DFT results

AgCu₃YMg in R3m by r2SCAN-L -> density of states N(E) averaged over approximately EF ± 0.2 eV 0.457 states/eV per atom
IrAsTe in Pmn2₁, -2% equibiaxial strain in (100) by DFT-HSE06 -> calculated min. direct gap 2.042 eV, strain energy Es 16.14 meV per atom, ⟨σ∥⟩ (tension positive) -6.583 GPa
Cr₄VTi in F4̄3m by MACE-MPA-0 (machine-learned potential) -> volume per atom 13.1 Å³ per atom
Bi₂Ti₄Sb₅As in Amm2, +2.4% equibiaxial strain in (010) by DFT-HSE06 -> calculated energy gap 0.00 eV
TaLiNa₂S₄ in P4̄2m by DFT-r2SCAN -> calculated min. direct gap 3.654 eV
Ga₄AlP₄Sb in R3m by r2SCAN-L (remark: doubtful: it includes the strain energy of another functional's geometry) -> formation energy per atom -0.43 eV per atom
Ba₄Zn₄SiGePb₂ in Imm2 by SevenNet-l3i5 (machine-learned potential) -> volume per atom 31.2 Å³ per atom
SnMgSeO₆ in P312 by DFT-PBEsol -> formation energy per atom -1.47 eV per atom
NaSnP in R3m by DFT-PBEsol -> volume per atom 25.5 Å³ per atom
Zn₃Se₂Te in P3m1 by DFT-PBEsol -> K0 59 GPa
Na2YAgIBr5 in P1 by DFT-HSE06 -> calculated energy gap 4.44 eV
yttrium niobate in I4₁/amd by DFT-PBEsol -> K0 135 GPa